DFT results

NaLiAs2Se4 (Cm), +2% uniaxial strain along [010] by LDA → hole effective mass (harmonic mean over directions) 0.677 mₑ
InAlSb2 (P-4m2) by PBE → hole effective mass (harmonic mean over directions) 0.104 mₑ
MgGeZnO3 (P3m1), on the lattice of MgCdZnO3 by LDA → hole effective mass (harmonic mean over directions) 7.696 mₑ
SrCaTiSnO6 (P4mm) by PBE (remark: doubtful) → hole effective mass (harmonic mean over directions) 1.266 mₑ
B3N2Sb (P31m) by rev-vdW-DF2 → hole effective mass (harmonic mean over directions) 0.798 mₑ, isotropic shear modulus μ (Hill approximation) 33.23 GPa, VRH-averaged elastic modulus E 77.43 GPa, Poisson's ratio νH in the Hill approximation 0.165
SnGeSi10 (Cm) by PBEsol → hole effective mass (harmonic mean over directions) 0.195 mₑ
MgZnO2 (Pmn21), +2% biaxial strain in the (001) plane by PBEsol → hole effective mass (harmonic mean over directions) 0.841 mₑ, strain energy 5.284 meV atom⁻¹, ⟨σ∥⟩ (tension positive) 3.530 GPa
PbSnBr4 (P4/nmm) by TASK → hole effective mass (harmonic mean over directions) 1.166 mₑ
KYSn2O6 (Amm2) by GLLB-SC → hole effective mass (harmonic mean over directions) 1.835 mₑ
B1 CaS, -1.5% biaxial strain in the (001) plane by PBE → hole effective mass (harmonic mean over directions) 0.494 mₑ, strain energy 4.999 meV atom⁻¹, ⟨σ∥⟩ (tension positive) -2.296 GPa
Ag2TaNbO6 (Amm2) by PBEsol (remark: doubtful) → hole effective mass (harmonic mean over directions) 1.228 mₑ
SnSiO4 (Cmmm) by PBEsol → hole effective mass (harmonic mean over directions) 1.363 mₑ